Simulation summary

crystal & system & theory & remark & result \\
\hline
adsorbate-free anatase TiO$_{2}$(101) & ordered monolayer of the phosphonic acid C6H6F9O3P (R-PO(OH)2 → RPO3H* + H*, R = 1H,1H,2H,2H-perfluorohexyl, H* on a surface anion), 1-molecule cell, 2.58 molecules/nm² & r²SCAN+rVV10 on rev-vdW-DF2 geometries & not checked against measurements & grafting energy per molecule from the vapour onto the ungrafted surface (favourable when negative) -3.03 eV \\
bare Ni(111) surface & ordered monolayer of the phosphonic acid C12H27O3P (R-PO(OH)2 → RPO3* + H2, R = dodecyl), 1-molecule cell, 4.81 molecules/nm² & r²SCAN+rVV10 on rev-vdW-DF2 geometries & not checked against measurements & grafting energy per molecule from the vapour onto the ungrafted surface (favourable when negative) -2.28 eV; substrate workfunction (WF) before SAM deposition 5.00 eV \\
bare Mo(110) surface & ordered monolayer of the phosphonic acid C11H26NO3P (R-PO(OH)2 → RPO3H* + ½ H2, R = 11-aminoundecyl), 1-molecule cell, 3.58 molecules/nm² & optB88-vdW on rev-vdW-DF2 geometries & not checked against measurements & grafting energy per molecule from the vapour onto the ungrafted surface (favourable when negative) -4.12 eV \\
unfunctionalized RuAl(110) & ordered monolayer of the sulfonic acid C12H26O3S (R-SO3H → RSO3* + ½ H2, R = dodecyl), 2-molecule cell, 3.19 molecules/nm² & optB88-vdW on rev-vdW-DF2 geometries & not checked against measurements; r2SCAN+rVV10's magnetism here may be an artefact & grafting energy per molecule from the vapour onto the ungrafted surface (favourable when negative) -3.01 eV \\
unfunctionalized MgO(100) & ordered monolayer of the thiol C18H38S (R-SH → RS* + H*, R = octadecyl, H* on a surface anion), 2-molecule cell, 4.55 molecules/nm² & BEEF-vdW on rev-vdW-DF2 geometries & not checked against measurements; protons moved, so the layer isn't quite the equation's product & grafting energy per molecule from the vapour onto the ungrafted surface (favourable when negative) -1.36 eV \\
unfunctionalized NiAl(110) & ordered monolayer of the carboxylic acid C3H6O2 (R-COOH → RCOO* + ½ H2, R = ethyl), 2-molecule cell, 3.46 molecules/nm² & r²SCAN+rVV10 on rev-vdW-DF2 geometries & not checked against measurements & grafting energy per molecule from the vapour onto the ungrafted surface (favourable when negative) -1.62 eV; substrate workfunction (WF) before SAM deposition 4.88 eV \\
uncovered (0001) surface of the hexagonal phase of La$_{2}$O$_{3}$ & ordered monolayer of the amine C8H19N (R-NH2 → RNH2*, R = octyl), 2-molecule cell, 4.99 molecules/nm² & r²SCAN+rVV10 on rev-vdW-DF2 geometries & not checked against measurements & grafting energy per molecule from the vapour onto the ungrafted surface (favourable when negative) -1.13 eV \\
adsorbate-free wurtzite-structure ZnO(10-10) & ordered monolayer of the amine C12H27N (R-NH2 → RNH2*, R = dodecyl), 3-molecule cell, 4.47 molecules/nm² & rev-vdW-DF2 & not checked against measurements & grafting energy per molecule from the vapour onto the ungrafted surface (favourable when negative) -2.18 eV; reaction energy per unit area relative to the uncoated surface and gas-phase molecules (negative = favorable) -9.8 eV/nm² \\
bare monoclinic HfO2(001) & ordered monolayer of the carboxylic acid C7HF5O2 (R-COOH → RCOO* + H*, R = pentafluorophenyl, H* on a surface anion), 1.9 molecules per nm², 1 per cell & optB88-vdW on rev-vdW-DF2 geometries & not checked against measurements; the surface may rebuild to a lower form; the reference surface relaxed to a lower form & grafting energy per molecule from the vapour onto the ungrafted surface (favourable when negative) -3.30 eV \\
bare Ru(0001) surface & ordered monolayer of the carboxylic acid C19H38O2 (R-COOH → RCOO* + ½ H2, R = octadecyl), 1-molecule cell, 3.97 molecules/nm² & BEEF-vdW on rev-vdW-DF2 geometries & not checked against measurements & grafting energy per molecule from the vapour onto the ungrafted surface (favourable when negative) -2.22 eV; substrate workfunction (WF) before SAM deposition 5.23 eV \\
bare Ir(111) surface & ordered monolayer of the carboxylic acid C7H5F9O2 (R-COOH → RCOO* + ½ H2, R = 1H,1H,2H,2H-perfluorohexyl), 1-molecule cell, 2.62 molecules/nm² & optB88-vdW on rev-vdW-DF2 geometries & not checked against measurements; a thicker slab probably binds a little more strongly & grafting energy per molecule from the vapour onto the ungrafted surface (favourable when negative) -1.45 eV \\
bare Re(0001) surface & ordered monolayer of the phosphonic acid C4H11O3P (R-PO(OH)2 → RPO3H* + ½ H2, R = butyl), 1-molecule cell, 5.08 molecules/nm² & rev-vdW-DF2 & not checked against measurements & grafting energy per molecule from the vapour onto the ungrafted surface (favourable when negative) -2.59 eV; reaction energy per unit area relative to the uncoated surface and gas-phase molecules (negative = favorable) -13.2 eV/nm²; substrate workfunction (WF) before SAM deposition 5.26 eV \\